DFT results

HSE06 predicts that the Hg_Si defect in 4H-SiC (4H polytype, charge +1, spin 3/2, on the hexagonal site of Si, about C3v symmetry, nucleus: Si with 4 C at 1.86 to 1.88 Å, 1.86 Å from the atom with the most spin, mean of 3 alike, the higher in isotropic coupling's size of 2 such) (remark: the isotropic part lacks core polarization) has an isotropic ²⁹Si hyperfine coupling a of 6.53 MHz and an axial ²⁹Si hyperfine coupling b (A∥ = a + 2b) of -0.35 MHz.
PBEsol on HSE06 geometries gives the V_Si–Ti_Hf center in zircon-type HfSiO4 (charge -1, spin 1/2, about C2v symmetry, nucleus: Si with 4 O at 1.62 to 1.64 Å, 3.36 Å from the atom with the most spin, mean of 2 alike) (remark: the isotropic part lacks core polarization) an isotropic ²⁹Si hyperfine coupling a of 0.39 MHz and an axial ²⁹Si hyperfine coupling b (A∥ = a + 2b) of -0.36 MHz.
HSE06 gives the Mn_i–Au_Si center in diamond cubic Si (space group #227) (charge +1, spin 3/2, about C3v symmetry, nucleus: Si with 4 Si at 2.34 to 2.42 Å and 1 Mn at 2.51 Å, 2.51 Å from the atom with the most spin, mean of 3 alike) (remark: may be spin-contaminated; sensitive to the k-mesh; the isotropic part lacks core polarization) an isotropic ²⁹Si hyperfine coupling a of 2.36 MHz and an axial ²⁹Si hyperfine coupling b (A∥ = a + 2b) of 1.79 MHz.
HSE06 gives the K_i–B_Si center in α-quartz SiO2 (space group #154) (charge +1, spin 1/2, about C1 symmetry, nucleus: Si with 4 O at 1.60 to 1.62 Å, 3.78 Å from the atom with the most spin) (remark: the isotropic part lacks core polarization) an isotropic ²⁹Si hyperfine coupling a of 2.45 MHz and an axial ²⁹Si hyperfine coupling b (A∥ = a + 2b) of -0.36 MHz.